Computed values

With RPBE//rev-vdW-DF2, we obtain for the reaction Ru(tmm)(CO)3* → Ru(tmm)(CO)2* + CO* on Ru(0001) precovered with 7.5 CO per nm² (1.59 nm² cell, tmm: trimethylenemethane) (remark: an earlier saddle may be higher; the reactant is unbound in this method, so this means little) an intrinsic activation energy of the surface step, from the adsorbed reactant of 0.09 eV. With TASK, we obtain for an N-Si2 dangling bond near the polar GaN/Si3N4 interfaces (5.3 Å inside the a-Si3N4 layer, measured from interface 1 with the Ga-face (0001) of GaN) (remark: one site in one model; the same calculation in HSE06 missed its lab check) an E_t − E_v (+1/0), GaN of 0.80 eV and an E_t − E_v (0/-1), GaN of 1.40 eV. Calculations on interstitially incorporated Ge in amorphous W64B20N16 (relaxation started from the biggest holes in the network, averaged over sites) with RPBE on r2SCAN geometries (remark: the same calculation in r2SCAN missed its lab check; a learned potential made the glass; a lower path may be missing; the glass settled further at some sites; single hops understate the barrier to diffusion) yield an energy barrier of the most facile single hop of 1.64 eV and a solution energy at the transition state of the lowest-barrier hop (bulk Ge reference) of 2.61 eV. With PBE0-D3(BJ)/SMD//B3LYP-D4, we obtain for the cleavage of the Si–Si bond in the Si cluster model SiH(SiH3)2-SiH3 by aqueous F⁻ (with 3 extra explicit water molecules and 1 M etchant, via an associative route) (remark: this method missed its lab check) a maximum Gibbs energy rise from the reactants or any minimum to a later transition state at 25 °C of 120.0 kJ mol⁻¹ and a log10(k_Eyring/s⁻¹) per bond at 25 °C with 1 mol/L etchant of -8.2. With rev-vdW-DF2, we obtain for the reaction CH3OH* → CH3O* + H* on Ir(100) (remark: this method missed its lab check) an intrinsic activation energy of the surface step, from the adsorbed reactant of 0.49 eV and a transition-state level on the energy profile, with the gas-phase reactant as zero of -0.26 eV. Calculations on a zinc atom occupying a tantalum lattice site in B2Ta in P6/mmm, hexagonal with r2SCAN meta-GGA (remark: not checked against measurements; the ideal crystal is unstable in this method) yield a dissolution energy of Zn with elemental bulk Zn and Ta as reference states of 2.70 eV. Calculations on an unsupported (001) film with a thickness of 3.66 nm, made of Al3Zr in I4/mmm, tetragonal (D0₂₃ structure, symmetric Al-terminated slab of 25 layers, cut 2.14 Å above the next layer containing both Al and Zr) with PBEsol + non-self-consistent spin-orbit coupling on rescaled r2SCAN geometries yield a Fermi-level DOS per atom of 0.359 states/(eV atom). With harmonic transition-state theory on optB88-vdW//rev-vdW-DF2, we obtain for *CH3CH(CH3)OH → *CH3CH(CH2)OH + *H on Rh(111) predosed with chlorine to 6.0 atoms nm⁻² (slab cell with a surface area of 1.01 nm²) (remark: the same calculation in rev-vdW-DF2 missed its lab check on clean surfaces' barriers; may be too fast, as any rise to the separated fragments isn't counted) a log10 k_fwd (s⁻¹) at 200 °C of 3.2, a log10 k_fwd (s⁻¹) at 300 °C of 4.6 and a log10 k_fwd (s⁻¹) at 400 °C of 5.7.